Computed values

DFT (PBEsol) run on Cd1 La1 Pb1 (space group #186) finished: elastic stiffness c33 = 70.00 GPa, elastic stiffness c44 = 37.69 GPa, Poisson's ratio (Voigt–Reuss–Hill average) = 0.277, polycrystalline longitudinal sound velocity = 3.175 km/s, vt (polycrystal) = 1.765 km/s, Debye temperature ΘD from the average sound velocity = 193.4 K
r2SCAN meta-GGA run on Ga4 In3 P3 Sb4 (space group #160), at p = 4 GPa finished: atomic volume = 25.9 Å3/atom
MACE-MPA-0 (machine-learned potential) run on Pd6 Sb1 Ta1 (space group #123) finished: elastic stiffness c44 = 49.90 GPa, Poisson's ratio (Voigt–Reuss–Hill average) = 0.346, polycrystalline longitudinal sound velocity = 4.292 km/s, vt (polycrystal) = 2.081 km/s, Debye temperature ΘD from the average sound velocity = 274.9 K
r2SCAN meta-GGA run on Nb4WCr3N4 (space group Amm2), +0.5% uniaxial strain along [100] finished: distance from N to its farthest first-shell neighbor = 2.341 Å, average transverse strain = -0.132 %
TPSS run on elpasolite Cs2NaInF6 finished: calculated band-gap energy = 5.72 eV
HSE06 hybrid DFT run on Pd1 Sc2 Zr1 (space group #123), +1% equibiaxial strain in (001) (remark: doubtful: the average over energy may be far from the value at the Fermi level itself, and can even change the other way) finished: near-Fermi-level density of states (DOS, window half-width ≈ 0.2 eV) = 0.777 states/eV per atom
r2SCAN meta-GGA run on Ba3 Fe2 Ru1 S9 (space group #164) (remark: doubtful: it includes the strain energy of another functional's geometry) finished: formation energy per atom = -1.07 eV atom⁻¹
r2SCAN meta-GGA run on NiAs-type NbS (space group P63/mmc), -3% uniaxial strain along [1-100] finished: average transverse strain = 0.984 %
HSE06 hybrid DFT run on Ba2 Fe3 O8 Y1 (space group #123) finished: net magnetic moment μ = 1.07 Bohr magnetons per atom
r2SCAN meta-GGA run on ordered Mg0.2Zn0.8O (space group #71), -1% equibiaxial strain in (001) finished: reciprocal of the direction-averaged inverse hole effective mass = 1.022 m_e, E_strain = 2.120 meV atom⁻¹, average of the two in-plane principal stresses (tension taken as positive) = -3.510 GPa
GFN1-xTB (tight binding) run on ordered WS0.75Se1.25 (space group #6), +0.8% equibiaxial strain in (001) (remark: doubtful: it relaxed to a cell whose proportions differ from the given one's by over 8%) finished: effective mass of electrons = 0.74 m_e
rSCAN run on BaRu2SbP (space group I4mm) (remark: doubtful: it includes the strain energy of another functional's geometry) finished: formation energy per atom = -0.78 eV atom⁻¹